Calculated properties

compound, symmetry, system, functional, remark, result
amorphous In-Ga-Zn-O (In:Ga:Zn = 2:3:1), -, "Ga atom (bonded to 5 O; 3.69 Å from the defect) at interstitial H (charge +1; as a hydroxyl; nearest metals Zn at 2.5 Å, Ga at 2.6 Å, In at 2.6 Å, In at 2.7 Å and In at 2.7 Å)", r²SCAN, "not checked against measurements; a learned potential made the glass; without the cell's charged background, about 0.2 eV higher per unit of positive charge; with the core hole its sign may differ", initial-state ΔBE(Ga 1s) vs. the Ga mean in the defect-free film 0.24 eV; initial-state Ga 1s core-level shift (CLS) from the same atom's binding energy in the pristine structure 0.07 eV
gaseous AlH2(SiMe3), -, name: dihydrido(trimethylsilyl)aluminium, binary-encounter-Bethe (BEB) theory on G0W0 levels//ωB97X-D3(BJ), not checked against measurements, ⟨σ_ion v⟩ for Maxwellian electrons at kT_e = 2 eV 5.8e-16 m³/s; ⟨σ_ion v⟩ for Maxwellian electrons at kT_e = 3 eV 4.5e-15 m³/s; ⟨σ_ion v⟩ for Maxwellian electrons at kT_e = 5 eV 2.8e-14 m³/s; ⟨σ_ion v⟩ for Maxwellian electrons at kT_e = 10 eV 1.4e-13 m³/s
wurtzite AlN, P63mc, "Be on Al's site next to Li on Al's site, charge -1, spin 1, about C1 symmetry, nucleus: Al with 4 N at 1.85 to 1.92 Å, 3.09 Å from the atom with the most spin", HSE06, the isotropic part lacks core polarization, smallest-magnitude principal component of A(²⁷Al) -12.2 MHz; intermediate-magnitude principal value of the ²⁷Al hyperfine tensor -13.6 MHz; ²⁷Al principal hyperfine constant Aii (largest in magnitude) -13.9 MHz
reaction CN* → C* + N* on Ru/Si-terminated CsCl-type RuSi(110) precovered with 14.4 Si per nm², -, 0.97 nm² cell, optB88-vdW//rev-vdW-DF2, "the same calculation in rev-vdW-DF2 missed its lab check on clean surfaces' barriers; the surface itself rearranges; an adsorbed state may be short-lived; only an estimate, as no saddle converged", barrier height from the adsorbed reactant to the transition state 1.41 eV
gaseous Ge2, -, name: digermanium, binary-encounter-Bethe (BEB) theory on G0W0 levels//ωB97X-D3(BJ), not checked against measurements, electron ionization (EI) cross-section peak energy 42 eV
zircon-type ZrSiO4, -, "La_Zr, net spin 2 μB at charge +1 and 1 μB at charge 0", HSE06, such energies were too low in their lab check, "classical (Franck-Condon) emission energy for radiative electron capture at charge +1 5.05 eV; vertical optical ionization energy, hole to the valence band, initial charge state +1 1.41 eV"
"second intermediate in the aqueous cleavage of the Ge-Ge bond of Ge(OH)-Ge at a corner of a ten-atom cage cut from germanium and capped with H, as on a (111) face (a cluster model of germanium) by HF2⁻", -, "3 further explicit waters, etchant at 1 mol/L, associative path; at this point: with the bond broken and a new group on the center", ωB97M-V/SMD//B3LYP-D4, -, WBI of the Ge–Ge bond to the leaving group 0.05; intrinsic atomic orbital partial charge on the central germanium atom 0.91 e; IAO charge on the leaving Ge -0.31 e; Wiberg bond index of the newly formed Ge–F bond 0.54
reaction Si2H6* → 2 SiH3* on Si-terminated CoSi2(111) precovered with 0.7 iPr-dad per nm², -, "1.49 nm² cell, iPr-dad: 1,4-diisopropyl-1,4-diazabutadiene", harmonic transition-state theory on RPBE//rev-vdW-DF2, "the reactant is unbound in this method, so this means little", lg(k_fwd/s⁻¹) at 200 °C 1.1; lg(k_fwd/s⁻¹) at 300 °C 2.9; lg(k_fwd/s⁻¹) at 400 °C 4.2
"Si(100)-(2×1) with every dimer capped by one OH and one H, the OH groups aligned on one side of the row", -, "Si atom (in a molecule with no bond to the surface; bonded to N and 3 C; one of 2 alike) of intact adsorbed SiMe3(NHSiMe3), coverage 0.85 per nm²", HSE06 ΔSCF on r²SCAN+rVV10 geometries, "its lab check passed, but had no case like this; the surface is metastable, as it has a lower form", "Si 2p3/2 core-level binding energy (CLBE, from the surface's pre-adsorption vacuum level, aligned to one measured peak) 105.10 eV; ΔEB(Si 2p3/2) relative to the substrate line 1.42 eV"
Ti2AlC, P63/mmc, Rh_C, r²SCAN, not checked against measurements, solution energy of Rh relative to bulk Rh and diamond 4.94 eV
amorphous In-Ga-Zn-O (In:Ga:Zn = 2:1:3), -, "O atom (bonded to 2 In and 1 Ga at 1.92 to 2.11 Å), defect-free, quenched sample 7", LAK on r²SCAN geometries, such values missed their lab check; a learned potential made the glass, oxygen-17 quadrupolar coupling C_Q 5.59 MHz
a 6-atom In cluster on bare RuO2(110), -, lowest flat-lying form, PBEsol, the slab's magnetism may be an artefact, r_min(In-In) within the cluster 2.90 Å; closest contact with a surface O atom 2.12 Å; Q_Bader of the cluster 3.63 e; Hirshfeld-partitioned net spin moment on the supported cluster 0.0 μ_B; adhesion energy from a single-point free-cluster reference at the supported geometry (positive if bound) 10.01 eV
amorphous In-Ga-Zn-O (In:Ga:Zn = 3:2:1), -, "O atom (bonded to 2 Ga and 1 Zn; 3.82 Å from the defect) at an O vacancy (charge 0; the missing O was bonded to 3 In and 1 Zn; nearest metals In at 1.9 Å, Zn at 1.9 Å, In at 2.1 Å, In at 3.2 Å and Zn at 3.5 Å)", r²SCAN, not checked against measurements; a learned potential made the glass; it may ionize in a larger cell; with the core hole its sign may differ, initial-state ΔBE(O 1s) vs. the O mean in the defect-free film -0.67 eV; initial-state O 1s core-level shift (CLS) from the same atom's binding energy in the pristine structure -0.13 eV
Ta at the Σ3 (112)[1-10] symmetric tilt grain boundary in fcc Ir, -, "substituting for Ir, 1.38 solute atoms per nm²", r²SCAN + Landauer transport, this method missed its lab check on pure metals' clean boundaries; the solute hardly binds there; the solute's site lies off the boundary plane; may not be converged, "change in specific resistance relative to the clean grain boundary 0.069 fΩ m²; AR 0.644 fΩ m²; ⟨R⟩, average electron reflection probability 56.2 %; area-normalised Landauer conductance, G/A 0.8731 ×10¹⁵ S/m²"
H diffusion along the coherent interface of Rh(111) with Ru(0001), -, "matched at 1:1 surface cells, rotated by 0°, Ru strained by -0.6% and -0.6%", r²SCAN, this method missed its lab check; an idealized interface, H interstitial migration barrier along [-101] 0.35 eV; H interstitial migration barrier along [1-21] 0.35 eV
HfS2 (P-3m1) with V on 4.17% of the Hf sites (6.2×10²⁰ cm⁻³), -, "bulk layered crystal, periodic array of neutral dopants, at the undoped r2SCAN+rVV10 lattice, no spin-orbit coupling", r²SCAN on r²SCAN+rVV10 geometries, not checked against measurements, computed mean energy of the minority-spin V d level in the gap (above the valence band edge) 1.27 eV; computed bottom of the minority-spin V d level in the gap (above the valence band edge) 1.17 eV; computed top of the minority-spin V d level in the gap (above the valence band edge) 1.30 eV; filling of the minority-spin V d level in the gap 0.0 %; share on V of the minority-spin V d level in the gap 67 %